1. zinc-blende GaP (F-43m), La on Ga's site: HSE (remark: this charge state isn't settled) distance from the La atom to its nearest neighbour, P (charge +2) 2.75 Å, displacement of the La atom from the lattice site (charge +2) 1.08 Å, distance from the La atom to its nearest neighbour, P (charge +1) 2.71 Å, displacement of the La atom from the lattice site (charge +1) 0.86 Å, distance from the La atom to its nearest neighbour, P (charge 0) 2.66 Å, displacement of the La atom from the lattice site (charge 0) 0.94 Å